cementite-type Cr₃C / LDA / DOS near EF (about ±0.4 eV): 0.837 states/eV per atom
Ni₆Al₅Ga (Cmmm) / HSE / DOS near EF (about ±0.4 eV): 0.309 states/eV per atom
CrN (I4/mmm), uniaxial [100] strain of -3%, laterally clamped / GGA-PBEsol / DOS near EF (about ±0.4 eV): 0.748 states/eV per atom / largest local magnetic moment (spin contribution): 2.028 μ_B / energy difference ΔE with respect to the unstrained lattice: 11.78 meV atom⁻¹ / longitudinal stress in uniaxial tension (+) or compression (−): -14.55 GPa [expt.: unstrained CrN (NaCl type): ordered moment = 2.4 μB (for Cr, low temperature, neutron diffraction)]
Ag₃Cu₂F₇ (I4/mmm), at 16 GPa / MS2 / DOS near EF (about ±0.4 eV): 0.277 states/eV per atom